Computed values

formula & symmetry & case & method & remark & result \\
\hline
SrAgVTe3 (strontium silver vanadium telluride) & P2_1/m, No. 11 & (0 1 0) surface, thickness t = 4.2 Å & HSE06 & doubtful & computed E_g 1.0 eV \\
YSc2AlO6 (yttrium scandium aluminum oxide) & R3, No. 146 & tin-on-aluminum substitution, 1 out of 4 & LDA & - & computed widest band gap in the vicinity of the Fermi level 2.696 eV; computed electronic gap between occupied and empty levels 0.263 eV \\
Ag-Cu-Al compound Ag2Cu7Al3 & Imm2, No. 44 & - & r2SCAN & - & lattice constant a 3.673 Å; lattice parameter b 11.13 Å; lattice parameter c 7.688 Å \\
PdAu2 & R-3m & (11-20) surface, 4.3 Å film & HSE06 & - & electron work function 5.2 eV \\
Ti4NO & I41md & (100) surface, 10.4 Å film & HISS & - & electron work function 3.6 eV \\
GeAs2Te4 & R-3m, No. 166 & bismuth-on-arsenic substitution, doped with 7.14% bismuth & r²SCAN+rVV10 & - & lattice constant a 4.121 Å; lattice parameter c 40.53 Å; doped-site bond distance d_avg, averaged over the 6 nearest neighbours 3.107 Å; volumetric strain based on volume per atom 2.389 % \\
La5Se4S & I4/mmm & - & mBEEF & doubtful: it includes the strain energy of another functional's geometry & E_form -2.1 eV atom⁻¹ \\
CdZnTe2 (cadmium zinc telluride) & Pmc2_1, No. 26 & (1 1 0) surface, thickness t = 7.7 Å & SOGGA & - & γ_surf 0.3 J/m^2 \\
NaLiZnSe2 (sodium lithium zinc selenide) & C2/m, No. 12 & (1 1 0) surface, thickness t = 7.6 Å & r²SCAN+D3(BJ)-ATM & - & γ_surf 0.7 J/m^2 \\
Cs-Sr-Mg-Bi compound Cs2SrMgBi2 & P-4m2, No. 115 & neutral bismuth self-interstitial, supercell of 24 atoms & r²SCAN+rVV10 & - & total spin moment m_s of the cell 1 Bohr magnetons; maximum spin magnetic moment on a single atom 0.186 Bohr magnetons \\
TiTaCo3Cu & R3m & Hf substituting for Ti, 1 in 4 & BEEF-vdW & - & DOS near E_F (about ±0.4 eV) 1.331 states/eV per atom \\
Pt-Pd-Ni compound Pt4Pd3Ni & C2/m, No. 12 & neutral vacancy on the platinum sublattice (next to 3 Ni, 5 Pd and 4 Pt), supercell of 32 atoms & SOGGA & - & DOS near E_F (about ±0.4 eV) 1.543 states/eV per atom; degree of spin polarisation around E_F -19.02 %; total spin moment m_s of the cell 8.033 Bohr magnetons; maximum spin magnetic moment on a single atom 0.858 Bohr magnetons \\
C3N2H4I & C2/m, No. 12 & - & r²SCAN+D3(BJ) & - & volume per atom 13 A^3/atom \\
Al7P4As3 & C2, No. 5 & selenium-on-phosphorus substitution (site 2 of 2), 1 out of 8 & PBEsol+D3 & doubtful: it includes the strain energy of another functional's geometry & substitutional energy 0.4 eV \\
FeNi2S4 & I41/amd & neutral Fe-on-S antisite, 28-atom cell & r2SCAN & doubtful & mean radial displacement of the defect's first coordination shell (positive outward) 0.131 Å; greatest distance moved by any host atom 0.477 Å \\
Mg-Co-Ni-Au compound Mg6CoNiAu4 & I4/mmm, No. 139 & - & r2SCAN & - & E_form -0.4 eV atom⁻¹ \\